Simulation summary

gaseous Ir(MeCp)(chd), name: (1,3-cyclohexadiene)(methylcyclopentadienyl)iridium; binary-encounter-Bethe (BEB) theory on G0W0 levels//ωB97X-D3(BJ) (remark: not checked against measurements); total electron-impact ionization cross section at 8 eV: 0.231 Å²; total electron-impact ionization cross section at 10 eV: 2.02 Å²; total electron-impact ionization cross section at 12 eV: 4.43 Å²; total electron-impact ionization cross section at 15 eV: 9.13 Å²; total electron-impact ionization cross section at 20 eV: 17.7 Å²; total electron-impact ionization cross section at 30 eV: 29.4 Å²
SiO$_2$(101) (α-cristobalite, single SiOH: 4.9 nm⁻²), Al atom (in C2H6AlO; bonded to O and C, and to 2 O of the surface) of the adsorbed product of the step O-AlMe2* + N2O → O-AlMe(OMe)* + N2 (earlier: AlMe3 monomer binds at O-H and loses Me as CH4), θ = 0.61 nm⁻²; HSE06 ΔSCF on r²SCAN+rVV10 geometries (remark: not checked against measurements; the product may have lower forms); core-level Al 2p3/2 binding-energy shift (relative to Al bonded to 3 C in gaseous AlMe3): 0.23 eV
interstitial H near the interface of HfO$_2$/SiO$_2$ on Si(001), within amorphous SiO$_2$, 0.5 Å from interface 4 (Si (001), lower face, against SiO$_2$), bonding to 1 O for Q = +1 and to 1 Si for Q = -1; HSE06 hybrid DFT (remark: one site in one model; its depth differs with its charge); net spin moment (charge state -1): 0.00 μB; length of the H atom's shortest bond, to Si (charge state -1): 1.450 Å; intrinsic atomic orbital (IAO) charge of the H atom (charge state -1): -0.16 e
vacuum-separated Hf$_{0.5}$Zr$_{0.5}$O$_2$ ($\bar{1}$11) slab containing 6 cation layers and constructed from the monoclinic structure (space group P21/c), Hf/Zr alternating planes, bare surfaces, 1 Mg_Hf and 1 V_O per 44 Å² cell, dopants in the central layers; one-shot HSE06 on r²SCAN+rVV10 orbitals and geometries (remark: not checked against measurements); solution energy (taking up rock-salt MgO and giving off monoclinic HfO2): 1.883 eV per Mg
m-ZrO$_2$, ($\mathrm{V_{O}}$–$\mathrm{Ti_{Zr}}$) defect complex, charge 0, spin 1, on the O site with 3 Zr at a mean 2.09 Å, about C1 symmetry, nucleus: Zr with 6 O at 2.03 to 2.26 Å, 3.39 Å from the atom with the most spin; HSE06 hybrid DFT (remark: hardly checked against measurements for such a metal; the isotropic part is numerically unsure by about 3 MHz; the isotropic part lacks core polarization); isotropic ⁹¹Zr hyperfine coupling a: -9.93 MHz
clean AlN(10$\bar{1}$0), F atom (in F4Mo; bonded to Mo, and to Al of the surface; F-Mo 2.24 Å, F-surface Al 1.78 Å) of reacted MoF6 (split into F4Mo (on Al and N) and 2 × F (on Al)), θ = 1.08 nm⁻²; r²SCAN on r²SCAN+rVV10 geometries (remark: other products may be lower); Bader charge of F (ground state): -0.81 e; Bader charge of F (with the core hole, counting its charge): -0.04 e; adsorbate's gain of Bader electrons with the core hole (which overstates the charge transfer): 0.27
zincite (ZnO), ($\mathrm{Cu_{Zn}}$–$\mathrm{Al_{Zn}}$) defect complex, charge +1, Cs symmetry, local vibrational mode: the 3rd highest of 7, mainly a stretch of O-Al; HSE06 at r²SCAN's lattice (remark: its lab check passed, but had no case like this); harmonic wavenumber: 693 cm-1
gas-phase dissociation PtHMe(cod) → PtH(cod) + CH3, cod: 1,5-cyclooctadiene; PBE0-D3(BJ)//ωB97X-D3(BJ) (remark: not checked against measurements); bond dissociation energy at 0 K: 3.03 eV
net reaction W(C$_6$H$_6$)$_2$ (gas) + 3 NH$_3$ (gas) ⟶ W (solid) + 9/2 C$_2$H$_4$ (gas) + 3 HCN (gas); ωB97M(2) with measured sublimation enthalpies (remark: the same calculation in ωB97M-V missed its lab check); reaction enthalpy at 298 K: 4.72 eV
boron interstitial in the subsurface region of NiSi$_2$(111) (Si-terminated), 2.0 B atoms/nm², lowest-energy site within 2.58 Å below the surface; rev-vdW-DF2 (remark: a host atom moved far off its site; metastable, as a structure with a displaced host atom lies lower); height of B above the clean surface's top atoms: -1.23 Å; distance from B to the nearest Ni: 1.91 Å; distance from B to the nearest Si: 1.99 Å; Bader charge of B: -1.32 e
Si–O bond cleavage in Si(GeH$_3$)$_3$-OH (a cluster model of SiGe) by HF in aqueous solution, plus 3 explicit H2O, etchant conc. 1 M, proceeding associatively; ωB97M-V/SMD//B3LYP-D4 (remark: this method missed its lab check); electronic energy of the reactant complex relative to the separated reactants: -34.9 kJ/mol; electronic energy of the first transition state relative to the separated reactants (Si-F forms and 2 H transfers): 1.5 kJ/mol; electronic energy of the intermediate relative to the separated reactants (adduct): -4.5 kJ/mol; electronic energy of the second transition state relative to the separated reactants (Si-O breaks and 2 H transfers): 5.6 kJ/mol; electronic energy of the product complex relative to the separated reactants: -50.3 kJ/mol
sapphire (Al$_2$O$_3$), ($\mathrm{Mg_{Al}}$–$\mathrm{F_{O}}$) defect complex, charge -1, spin 1/2, about C1 symmetry, nucleus: Mg with 1 F at 1.94 Å and 5 O at 1.95 to 2.16 Å, part of the defect, 3.49 Å from the atom with the most spin; HSE06 hybrid DFT (remark: this charge is never the stable one; the isotropic part lacks core polarization); principal ²⁵Mg hyperfine value (smallest in size): -10.4 MHz; principal ²⁵Mg hyperfine value (middle in size): -10.4 MHz; principal ²⁵Mg hyperfine value (largest in size): -13.0 MHz